Computed values

Task: estimate the ωB97M-V/SMD//B3LYP-D4 with no outer waters and a literature proton hydration energy result for the aqueous half-reaction [Ce(NO3)(H2O)8]³⁺ + e⁻ ⇌ [Ce(NO3)(H2O)7]²⁺ + H2O (ligand, in any protonation state: nitrate) (remark: this method missed its lab check; the method's mean absolute error on like measurements is 0.49 V).
Answer: standard redox potential (vs. SHE) 2.97 V

Task: estimate the r²SCAN+rVV10 result for a C atom (in C6H17HfN2O; bonded to 3 H and N; C-N 1.45 Å) of the adsorbed product of the step O-Hf(NEtMe)3* + H2O → O-Hf(NEtMe)2(OH)* + HNEtMe (earlier: Hf(NEtMe)4 binds at O-H and loses NEtMe as HNEtMe) on a-InGaZnO4 with OH coverage of 6.9 nm⁻² (surface concentration Γ = 0.86 nm⁻²) (remark: one small patch, and a learned potential made the glass; the surface is metastable, as it has a lower form; the product may have lower forms).
Answer: shortest C-H bond distance 1.09 Å, maximum bond distance r_max(C–H) 1.10 Å and vertical position with respect to the top non-H surface atom prior to adsorption 3.5 Å

Task: estimate the DFT-HSE06 result for the Al-vacancy pair (Al_Mg–v_Mg) in MgO (charge 0, spin 1/2, about Cs symmetry, nucleus: Mg with 6 O at 2.03 to 2.15 Å, 2.15 Å from the atom with the most spin, mean of 2 alike) (remark: HSE06, which gave the structure, may spread the hole too far; its structure isn't quite that of the measured centre; the isotropic part lacks core polarization).
Answer: ²⁵Mg A-tensor eigenvalue closest to zero 1.72 MHz, ²⁵Mg A-tensor eigenvalue ranked second by absolute value 2.39 MHz and magnesium-25 hyperfine interaction along the principal axis of strongest coupling 2.43 MHz

Task: estimate the ωB97X-D3(BJ) result for the transition state of the gas-phase oxygen transfer Mo(EtCp)2 + N2O → MoO(EtCp)2 + N2 (via the spin-singlet route).
Answer: r_N–O (breaking bond) 2.00 Å, N–O Mayer BO (bond being broken) 0.34, distance between the Mo and O atoms of the bond being made 1.91 Å and Mayer bond order (MBO) of the Mo–O bond being formed 1.27

Q: What does PBEsol ΔSCF on r²SCAN+rVV10 geometries give for a surface Mo atom (bonded to 2 O and 10 Mo, and to N of the adsorbate; 0.9 Å below the adsorbate-free surface's top heavy atom) beside reacted Hf(NEt2)4 (split into C12H30HfN3 (on O) and C4H10N (on Mo)) on Mo(110)-(2×1)-O (θ = 1/2, 3-fold hollow sites) (surface concentration Γ = 0.55 nm⁻²) (remark: its lab check passed, but had no case like this; other products may be lower)?
A: The Mo 3d5/2 binding energy (referenced to the Fermi level, calibrated to one measured line) is 228.28 eV and the Mo 3d5/2 core-level shift with respect to the substrate line is 0.38 eV.

Task: estimate the r²SCAN molecular dynamics result for one impact of a neutral 75 eV Ar atom on bare Si(100)-p(2×2) surface with asymmetric dimers (incidence 0° from the normal, target 0.1 Å from the centre of the widest open gap between the top atoms, straight path 2.00 Å from Si located 1.4 Å below the top and 0.10 Å from Si located 2.7 Å below the top, T_slab = 0 K) (remark: one trajectory, not a mean).
Answer: closest-approach distance r_min of the projectile to any silicon atom 1.27 Å and energy of the most energetic Si recoil in the target 61.00 eV

Q: What does r²SCAN ΔSCF on r²SCAN+rVV10 geometries give for a C atom (bonded to 3 H and N; one of 8 alike) of intact adsorbed Hf(NMe2)4 on clean hexagonal La2O3(0001) (surface concentration Γ = 0.83 nm⁻²) (remark: its lab check passed, but had no case like this; a little less sure, as it converged slowly)?
A: The C 1s core ionization energy (relative to the vacuum level of the surface with no adsorbate, calibrated using one experimental peak) is 290.08 eV.

Q: What does DFT-HSE06 give for the C-P pair (C_P–P_In) in InP (q = 0, S = 1/2, approximate Cs symmetry)?
A: The integrated spin density summed over all C sites is 0.05 electrons, the integrated spin density summed over all In sites is 0.19 electrons and the integrated spin density summed over all P sites is 0.75 electrons.

Task: estimate the r²SCAN+rVV10//rev-vdW-DF2 result for the reaction Al(hfac)Cl* → AlCl* + hfac* on Al/Cu-terminated θ-CuAl2(101) (hfac: hexafluoroacetylacetonate) (remark: this method puts whole depositions too far uphill; the surface itself rearranges).
Answer: reaction energy with each species adsorbed separately 0.83 eV

Task: estimate the B2GP-PLYP-D3(BJ)//ωB97X-D3(BJ) result for the gas-phase dissociation V(NtBu)F3 → VF3 + NtBu (remark: not checked against measurements).
Answer: bond dissociation energy D_0 4.74 eV

Task: estimate the DD-PBE0 on HSE06 geometries result for Pd substituting for Ti (Pd_Ti) in tetragonal SrTiO3 (charge -1, spin 1/2, about C1 symmetry, nucleus: Sr with 12 O at 2.56 to 2.90 Å, 3.39 Å from the atom with the most spin) (remark: some of the distortion may be the host's own).
Answer: atomic spin population (Voronoi partitioning) -0.001 electrons

Task: estimate the result of a mean-field microkinetic model on optB88-vdW//rev-vdW-DF2 (worse than guessing on published processes) for thermal ALD of Ni on Ni(111) from Ni(CH2CHCH2)2, then O2, then NH3 (doses: 10 Pa for 2 s then 100 Pa for 10 s then 100 Pa for 10 s, with 5 s purges) (remark: this model missed its lab check; the model has no sink for the precursor's carbon, so any that stays limits growth; saturation is unsure, as dense layers rebuild the surface; self-limited growth).
Answer: net growth per cycle (GPC) of Ni at 200 °C 2.7 atoms/nm²